{"formula": "amorphous indium zinc oxide with an atomic In:Zn ratio of 1:1", "case": "O atom (bonded to 2 In and 2 Zn; 3.01 Å from the defect) at interstitial H (charge -1; as a hydroxyl; nearest metals Zn at 2.3 Å, In at 2.5 Å, In at 2.6 Å, In at 2.8 Å and In at 2.8 Å)", "xc": "LAK on r2SCAN geometries", "remark": "such values missed their lab check; a learned potential made the glass; metals trap two of the electrons, and in HSE06 such forms are almost never as stable as charge +1; includes a lasting rearrangement of the glass", "¹⁷O NMR quadrupolar coupling parameter C_Q [MHz]": 3.28}
{"formula": "α′-InAg3", "sg": "Pm-3m", "xc": "PBEsol + Boltzmann transport", "remark": "the same calculation in r2SCAN missed its lab check", "λ_mfp at 295 K, from ρλ/ρ_e-ph [nm]": 17.8, "current-weighted electron mean free path at 295 K [nm]": 18.8}
{"formula": "interstitial O2 in amorphous In-Zn-O (In:Zn = 5:1)", "case": "site by a void, relaxed structure for q = 0: triplet O2, zero metal coordination on each O", "xc": "HSE06", "remark": "a learned potential made the glass; not checked against measurements, and a related check on crystals missed; one site in one model; includes a lasting rearrangement of the glass", "(0/2-) charge transition level below the CBM [eV]": -0.06, "(-/2-) charge transition level below the CBM [eV]": -0.16}
{"formula": "free-standing (110) slab of tetragonal (P42/nmc) Hf0.5Zr0.5O2 with 6 cation layers", "case": "2 peroxo-type O adatom(s) per 26 Å² surface cell on each side, layer-by-layer Hf/Zr ordering, indices of the 3.6 × 3.6 × 5.2 Å bulk cell", "xc": "r2SCAN+rVV10", "remark": "not checked against measurements; it may have no barrier to the lower form; only metastable", "percent change in the distance between cation planes 1 and 2 with respect to the bulk (counting inward from each surface and averaging the two) [%]": -4.2, "percent change in the distance between cation planes 2 and 3 with respect to the bulk (counting inward from each surface and averaging the two) [%]": 2.2, "percent change in the distance between cation planes 3 and 4 with respect to the bulk (counting inward from each surface and averaging the two) [%]": -0.3}
{"formula": "Bi adatom defect in free-standing monolayer MoTe2 (2H phase)", "xc": "dielectric-dependent range-separated hybrid r2SCAN", "remark": "such values missed their lab check", "(+/0) charge transition level above the VBM [eV]": 0.51, "(+/0) charge transition level below the CBM [eV]": 1.39, "vacuum-aligned ε(+1/0) [eV]": -4.89}
{"formula": "gas-phase reaction BiH2(tBu) → BiH + isobutane", "xc": "r2SCAN-D4//PBE0-D3(BJ)", "remark": "not checked against measurements; the products need a change of spin", "ΔH‡ (298 K), one step [kJ mol⁻¹]": 138.2}
{"formula": "Ru(0001), with a quarter layer of O in hcp hollows (2×2)", "case": "Cl atom (in Cl2Ge; bonded to Ge, and to Ru of the surface) of reacted GeCl4 (split into Cl2Ge (on O and Ru) and 2 × Cl (on Ru)), coverage 0.99 per nm²", "xc": "PBEsol ΔSCF on r2SCAN+rVV10 geometries", "remark": "its lab check passed, but had no case like this; other products may be lower", "Cl 2p3/2 core-electron binding energy (CEBE) from E_F on a scale anchored to one measured line [eV]": 198.25}
{"formula": "adsorbed C atom on the Si-terminated PtSi(011) surface (axes b < a < c)", "xc": "rev-vdW-DF2", "shortest C–Si bond length between adsorbate and surface [Å]": 1.82, "shortest C–Pt bond length between adsorbate and surface [Å]": 2.29}
{"formula": "gas-phase reaction Ga(C5Me5) → Ga + C5Me5", "xc": "a collision-limit estimate on ωB97M-V//PBE0-D3(BJ)", "remark": "not checked against measurements", "upper-bound log10 k(p→∞) at 200 °C, with k in s⁻¹": -17.4, "upper-bound log10 k(p→∞) at 300 °C, with k in s⁻¹": -11.3, "upper-bound log10 k(p→∞) at 400 °C, with k in s⁻¹": -6.9}
{"formula": "amorphous oxide with a metal composition of In:Ga:Zn = 5:1:3", "case": "O atom (bonded to 1 In, 1 Ga and 2 Zn; 3.70 Å from the defect) at an O vacancy (charge 0; the missing O was bonded to 2 In and 2 Zn; nearest metals Zn at 1.7 Å, Zn at 1.8 Å, In at 2.4 Å, In at 2.7 Å and Zn at 2.7 Å)", "xc": "r²SCAN", "remark": "such values missed their lab check; a learned potential made the glass", "¹⁷O NMR quadrupolar coupling parameter C_Q [MHz]": -1.49, "electric field gradient asymmetry parameter": 0.59}
{"formula": "the gas-phase ion-pair formation e⁻ + GeMe(CF3) → Ge(CF3)⁺ (rearranged) + CH3⁻ + e⁻", "xc": "PBE0-D3(BJ)//ωB97X-D3(BJ)", "remark": "not checked against measurements", "thermochemical reaction threshold ΔE(0 K) [eV]": 10.25}
{"formula": "CH3C(C)NCCH/CoSi(100) with mixed Co/Si termination", "xc": "r2SCAN+rVV10//rev-vdW-DF2", "remark": "the same calculation in rev-vdW-DF2 missed its lab check; the slab's lower magnetic state isn't used", "ΔE_f (vs. CH4(g), NH3(g), H2(g)) [eV]": 7.32}
{"formula": "IGZO", "sg": "P2/m", "case": "N in an interstitial position (N_i), Ga and Zn ordered in rows, charge +2, spin 1/2, about Cs symmetry, nucleus: O with 1 N at 1.33 Å, 1 Ga at 2.09 Å and 2 In at 2.37 to 2.39 Å, 1.33 Å from the atom with the most spin", "xc": "PBEsol on HSE06 geometries", "a_iso(¹⁷O) [MHz]": -8.43, "¹⁷O anisotropic hfi parameter (A∥ − a)/2 [MHz]": -30.6, "¹⁷O NQCC [MHz]": -10.1, "net spin within the atom's Voronoi cell [electrons]": 0.174}
{"formula": "m-hafnium oxide", "case": "Co in an interstitial position (Co_i), overall spin moment 2 μB when the defect charge is +1, 1 μB when it is 0, metastable arrangement when it is 0", "xc": "DD-r2SCAN", "remark": "a lower electronic state was found; the carrier changes its orbital on the way; such barriers missed their lab check, and real ones can be far lower", "ΔE_b for e⁻ capture (Marcus), initial charge state +1 [eV]": 0.00}
{"formula": "CH3N(CH)CHCN(CH3)CH3 adsorbed on Co(0001)", "xc": "rev-vdW-DF2", "remark": "this method missed its lab check", "ΔE_f (vs. CH4(g), NH3(g), H2(g)) [eV]": 5.94}
{"formula": "second intermediate in the aqueous cleavage of the Si-Si bond of SiH(SiH3)(OH)-SiH3 (a cluster model of silicon) by F⁻", "case": "3 further explicit waters, etchant at 1 mol/L, associative path; at this point: with the bond broken and a new group on the center", "xc": "ωB97M-V/SMD//B3LYP-D4", "q_IAO(central Si) [e]": 1.26, "net atomic charge of the leaving Si from IAO population analysis [e]": -0.20, "Si-F Wiberg bond order (new bond)": 0.58}
{"formula": "gaseous TiCl3(O2CH)", "case": "name: trichloro(formato)titanium", "xc": "ωB97M-V//ωB97X-D3(BJ)", "Ti 3d character of the excess-electron orbital in the relaxed anion [%]": 75, "Cl 3p character of the excess-electron orbital in the relaxed anion [%]": 15, "fraction of the excess-electron orbital not spanned by the occupied free-atom shells at the anion equilibrium geometry [%]": 8, "rms radius of the anion orbital holding the extra electron after geometry relaxation [Å]": 1.3}
{"formula": "dissociation of adsorbed OH into adsorbed H and O on Al/Ni-terminated NiAl(110)", "xc": "rev-vdW-DF2", "remark": "this method missed its lab check", "activation energy from the adsorbed reactant [eV]": 0.88}
{"formula": "Hf_In defect near the interface between amorphous Al2O3 and the amorphous In3GaZn2O8 beneath it", "case": "in the amorphous In3GaZn2O8, 2.4 Å away from interface 1", "xc": "TASK", "remark": "one site in one model; shallow levels aren't counted", "Fermi-level-independent charge state in the band gap of amorphous In3GaZn2O8 [e]": 1}
{"formula": "H at an interstitial site in amorphous In-Ga-Zn oxide (In:Ga:Zn = 10:1:1 at. ratio)", "case": "177-atom model no. 3", "xc": "r²SCAN", "remark": "a learned potential made the glass; the activation energy is too high, to judge by measurements", "minimax barrier for long-range diffusion starting at the lowest-energy site, charge state +1 [eV]": 1.32}
{"formula": "hydroxylated (0001) slab of wurtzite ZnO (bridging OH: 5.6 nm⁻²)", "case": "surface Zn atom (bonded to 4 O; 1.3 Å below the adsorbate-free surface's top heavy atom; one of 2 alike) beside intact adsorbed acetic acid, coverage 0.92 × 10¹⁴ cm⁻²", "xc": "r2SCAN on r2SCAN+rVV10 geometries", "remark": "the slab has an unscreened polarization field; at best metastable, as a reacted form is lower; a bond of the surface opens", "initial-state Bader charge of Zn (no core hole) [e]": 1.29, "Bader charge of Zn with the core hole (hole charge included) [e]": 1.87, "highest minus lowest initial-state Zn 2p3/2 core-level shift (CLS) among like atoms [eV]": 0.16}
{"formula": "H-terminated Si(111) (one H per surface Si atom)", "case": "etch step (*Si)3SiBr + Br2(g) → (*Si)2SiBr2 + *SiBr (Br2 breaking the Si-Si back bond), periodic slab with a lateral area of 1.15 nm²", "xc": "HSE06-D3(BJ)//r2SCAN+rVV10", "remark": "r2SCAN+rVV10 missed its lab check on barriers; a lower path may exist", "activation energy E_a with respect to the adsorbed reactant state [eV]": 1.45, "relative TS energy (separated reactants = 0) [eV]": 1.10, "reverse barrier from an intermediate [eV]": 0.37, "largest energy rise from any state to a later one on the reaction profile (overall barrier) [eV]": 1.45}
{"formula": "anatase TiO2 supercell of 8 formula units with 1 Ti replaced by Mg and 1 O vacancy", "case": "configuration: lowest energy found, stress: zero, space group: Cm, axes: ideal anatase with a ≤ b", "xc": "LDA", "remark": "the same calculation in r2SCAN+rVV10 missed its lab check; the anatase cell is probably only metastable; the cell is polar, so this may be a frozen ferroelectric's response", "soft-mode wavenumber along a [cm-1]": 191, "soft-mode frequency along the b axis [cm-1]": 54, "soft-mode frequency along the c axis [cm-1]": 358, "soft-mode share of the a-axis lattice permittivity": 0.13, "soft-mode dielectric strength normalised to the sum over all polar phonons (E ∥ b)": 0.29, "relative weight of the soft mode in the phonon part of the permittivity (E ∥ c)": 0.39}
{"formula": "diamond-cubic germanium", "sg": "Fd-3m", "case": "substitutional N (NGe), overall spin moment 1 μB when the defect charge is 0, 0 μB when it is -1, metastable arrangement when it is 0", "xc": "HISS", "remark": "such values missed their lab check", "Franck–Condon energy E_FC in final charge state 0, from the ground-state geometry of initial charge state -1 [eV]": 0.39, "HR factor, q = 0, starting at the q = -1 geometry": 24, "effective phonon energy at charge 0, 0/-1 configuration coordinate [meV]": 16, "Franck–Condon energy E_FC in final charge state -1, from the ground-state geometry of initial charge state 0 [eV]": 0.33, "HR factor, q = -1, starting at the q = 0 geometry": 21, "effective phonon energy at charge -1, 0/-1 configuration coordinate [meV]": 16}